First-principles data

Si-O bond breaking by HF2⁻(aq) in SiO2 modeled as a Si(OSiH3)(OH)2-OSiH3 cluster, 6 added explicit waters, c(etchant) = 1 mol/L, along the associative path
functional: PBE0-D3(BJ)/SMD//B3LYP-D4
remark: this method missed its lab check; the change with temperature is unreliable
log10 of the Eyring rate per bond in s⁻¹ (80 °C, 1 mol/L of etchant): 4.3